First-principles data

Calculations on the reaction HCO* → CO* + H* on Si-terminated Mo5Si3(110) with optB88-vdW//rev-vdW-DF2 (remark: not checked against measurements) yield a reaction energy (each species adsorbed separately) of -0.64 eV.
Calculations on Sc on Hf's site in HfO2 in Pca21 (net spin 2 μB at charge +1 and 1 μB at charge 0) with r²SCAN (remark: the same atoms are lower as another defect; one charge would lose its carrier to a band) yield a mass-weighted displacement ΔQ between the charge states (+1/0) of 2.52 amu^½ Å and a largest displacement of an atom between the charge states (+1/0) of 0.12 Å.
With RPBE ΔSCF on r2SCAN+rVV10 geometries, we obtain for a C atom (bonded to 3 H and C) of intact adsorbed Pt(MeCp)Me3 on bare (111)-oriented rhodium surface (adsorbed at an areal density of 1.01/nm²) (remark: not checked against measurements; partly dissociated, with a bond stretched by over 18%) a core-level C 1s binding-energy shift (relative to C bonded to 3 H and C in gaseous Pt(MeCp)Me3, after adding the adsorbate-free surface's work function) of -1.74 eV.
With LAK on r2SCAN geometries, we obtain for BP (F-43m) with 6.25% of the P atoms replaced by Te (2.7×10²¹ cm⁻³) (periodic dopants in charge state q = 0, undoped lattice parameters from r2SCAN, w/o SOC) (remark: not checked against measurements) a number of free electrons per dopant of 1.
With HSE06//r2SCAN+rVV10, we obtain for the removal of one surface atom as GeH4(g) on initially bare Si0.5Ge0.5(100), with buckled dimers (p(2×2)), after adsorbing 6.5 H per nm² (1.23 nm² cell) (remark: not checked against measurements; an upper bound; one random arrangement of the alloy) a removal energy (at the easiest site found, with any ligands taken from the surface) of 5.23 eV.
With HSE06, we obtain for K at the In position in indium aluminum arsenide (InAl₃As₄) in #215 (chemically ordered alloy) a distance from the K atom to its nearest neighbour, As (charge -2) of 2.89 Å and a displacement of the K atom from the lattice site (charge -2) of 0.59 Å.
Calculations on H-passivated Ge(110) slab, one H per top Ge atom, with 4.4 HCl per square nanometre adsorbed on it (1.36 nm² surface cell) with r2SCAN+rVV10 (remark: a rebuilt layer, which a real surface needn't reach; this method missed its lab check on level shifts) yield a highest occupied level of the slab's upper half (relative to vacuum) of -6.10 eV and a lowest unoccupied level of the slab's upper half (relative to vacuum) of -4.23 eV.
With LDA, we obtain for a TiO₂/HfO₂ superlattice (anatase structure, (001) orientation) (5 and 1 cation planes in turn, stress-free, space group C2221, the ideal anatase cell's axes a ≤ b, single domain at 0 K and fixed strain) (remark: the same calculation in r2SCAN+rVV10 missed its lab check; functionals disagree on whether it's polar) a lowest principal static permittivity of 21.6, a middle principal static permittivity of 85.0 and a highest principal static permittivity of 86.0.
Calculations on the O interstitial near the amorphous Al₂O₃/bixbyite In₂O₃(001) interface (2.7 Å into the amorphous Al2O3 from interface 2, bonded to 1 Al + 1 In + 1 O at charge +2, bonded to 3 Al at charge -2) with HISS (remark: one site in one model; a metastable level in HSE06; the defect moves or rebonds away from this site; not converged with the cell's size; its depth differs with its charge; the same calculation in HSE06 missed its lab check) yield a transition level above valence band of bixbyite In2O3 (-1/-2) of 3.16 eV.
With ωB97M-V/C-PCM//B3LYP-D4, we obtain for the breaking of the Ti-O bond in a cluster model of TiO₂, Ti(OH)₃-OTi(OH)₃, on reaction with HCl in the aqueous phase (with 3 extra waters treated explicitly, 1 mol L⁻¹ preassembled etchant, metal first coordinates the incoming group) (remark: this method missed its lab check; the change with temperature is unreliable; the metal has fewer neighbors than in many solids, so may react far more easily than its film; the metal may hold too few waters; ωB97M-V's barriers on metals are below measured ones; forms with a further bridge, which can be much lower, were left out) a log10 of the Eyring rate per bond in s⁻¹ (80 °C, 1 mol/L of preassociated etchant) of 6.3.
With PBEsol on r2SCAN+rVV10 geometries, we obtain for a shorted capacitor of tetragonal (P42/nmc) ZrO2 (100) between O-ended IrO2(100) electrodes (8 cation planes thick, clamped to the polar phase's lattice, pseudocubic indices, fourfold axis in the plane along the polar phase's long axis, rutile IrO2 strained to fit the film, single domain) (remark: not checked against measurements; an electrode reconstructed in the reference capacitor; an interface reacted in the reference capacitor; the film didn't stay polar in the reference capacitor) an energy relative to the same capacitor with a film that started polar of -1 meV per formula unit.
With PBEsol, we obtain for Br solute atom at the [11̄0]-axis Σ3 symmetric tilt CSL boundary on the (111) plane of bcc Mo (one solute per 0.69 nm² of boundary area) (remark: the same calculation in r2SCAN missed its lab check) a segregation energy from a substitutional site in bulk Mo (negative if bound) (most stable site) of -0.94 eV.
With r²SCAN, we obtain for a Be interstitial in titanium aluminum nitride (Ti₂AlN) in #194 a magnetic moment of Be of 0 μB, a relaxation volume of 4.1 Å³, a shortest Be-Al distance of 2.15 Å and a shortest Be-Ti distance of 2.73 Å.
With HSE06, we obtain for a near-interface V_Si at SiO₂/4H-SiC(11̄00) (interface 1, 5.5 Å deep in SiC (4H polytype), site with C coordination number 4) (remark: one site in one model; this method missed its lab check) a vertical level above valence band of 4H-SiC (charge -1 to -2) of 2.88 eV, a relaxation energy after the vertical transition (charge -1 to -2) of 0.37 eV, a vertical level above valence band of 4H-SiC (charge -2 to -1) of 2.15 eV, a relaxation energy after the vertical transition (charge -2 to -1) of 0.36 eV and a mass-weighted displacement ΔQ between the charge states (-1/-2) of 1.0 amu^½ Å.
With r²SCAN, we obtain for an O-site vacancy neighboring C at the O position in alpha-aluminum oxide in #167 (total spin moment of 0 μB in the +2 charge state and 1 μB in the +1 charge state, with a metastable structure in the +2 charge state) (remark: a lower electronic state was found; one vibration describes it poorly; such values missed their lab check) a Huang Rhys factor (charge +2, from the geometry of charge +1) of 31, an effective phonon energy (charge +2, along the +2/+1 configuration coordinate) of 30 meV, a Huang Rhys factor (charge +1, from the geometry of charge +2) of 60 and an effective phonon energy (charge +1, along the +2/+1 configuration coordinate) of 49 meV.
With ωB97X-D3(BJ), we obtain for the transition state of the gas-phase protolysis SiClI2CH3 + HI → SiClI3 + CH4 (singlet path) a H-C distance (forming bond) of 1.26 Å and a H-C Mayer bond order (forming bond) of 0.47.
Calculations on an ordered monolayer of the alcohol C12H26O (R-OH → RO* + ½ H2, R = dodecyl) on bare (0001)-oriented cobalt surface (1-molecule cell, 3.81 molecules/nm²) with rev-vdW-DF2 (remark: this kind of calculation missed its lab check; such tilts were far too large) yield a tilt of the tails from the surface normal of 46 degrees.
With r2SCAN+rVV10//rev-vdW-DF2, we obtain for the reaction AlH2(Me-amd)* → AlH2* + Me-amd* on Al-terminated Ni2Al3(10-11) (Me-amd: N,N'-dimethylacetamidinate) (remark: this method puts whole depositions too far uphill) a reaction energy (each species adsorbed separately) of 0.11 eV.
With r2SCAN+rVV10, we obtain for Ce-doped tetragonal ZrO₂ (P42/nmc) with 12.5% of the cation sites substituted (film constrained in plane to the (111) net of the polar phase, biaxially strained by +2%, own lowest-energy orientation, alloy modeled by one Zr₂₈Ce₄O₆₄ SQS) (remark: the tetragonal cell is distorted, and is tetragonal only on average) a mean in-plane stress (positive if tensile) of 3.0 GPa.
With r²SCAN, we obtain for an O atom (bonded to 2 In and 1 Ga; 3.97 Å from the defect) at an O vacancy (charge +2; the missing O was bonded to 4 In; nearest metals In at 2.2 Å, In at 2.5 Å, In at 2.5 Å, In at 2.6 Å and In at 3.1 Å) in amorphous In-Ga-Zn-O (In:Ga:Zn = 4:1:1) (remark: not checked against measurements; a learned potential made the glass; without the cell's charged background, about 0.2 eV higher per unit of positive charge; with the core hole its sign may differ) an initial-state O 1s binding-energy shift (relative to its element's mean in the defect-free film) of 0.56 eV and an initial-state O 1s binding-energy shift (relative to the same atom without the defect) of 0.21 eV.
With DD-RSH-CAM, we obtain for Cu on Al's site in GaAlSb2 in P-4m2 (an ordered alloy) a distance from the Cu atom to its nearest neighbour, Sb (charge -1) of 2.54 Å, a displacement of the Cu atom from the lattice site (charge -1) of 0.01 Å, a distance from the Cu atom to its nearest neighbour, Sb (charge -2) of 2.54 Å and a displacement of the Cu atom from the lattice site (charge -2) of 0.01 Å.
Calculations on the band of the symmetric N-C stretch of CH3 bonded to N (4 modes per cell) at the reacting site after the step Ti(NMe2)4 → Ti(NMe2)3* + NMe2* on Ir(111) with no preadsorbed species (cell area 1.0 nm²) with PBEsol (remark: not checked against measurements; the product may have lower forms) yield an infrared intensity (per cell, field normal to the surface) of 41 km/mol.
Calculations on the aqueous conversion of [Fe(C7H6N2)(H2O)5]³⁺ (octahedral, sextet, ligand bound by 1 ring N, protonated at ring N) to [Fe(C7H6N2)(H2O)6]³⁺ (pentagonal bipyramidal, sextet, ligand bound by 1 ring N, protonated at ring N) (balanced by liquid water; ligand, in any protonation state: benzimidazole) with LC-ωPBE-D3(BJ)/SMD//B3LYP-D4 with no outer waters (remark: not checked against measurements) yield a standard Gibbs energy change at 25 °C of 54.8 kJ/mol.
With PW6B95-D3(BJ)//ωB97X-D3(BJ), we obtain for the insertion channel of the gas-phase SiHCl + CuCl reaction leading to Cu(SiHCl₂) (remark: the same calculation in ωB97M-V missed its lab check on transition metals' reaction enthalpies) a reaction enthalpy at 298 K of -227.8 kJ/mol.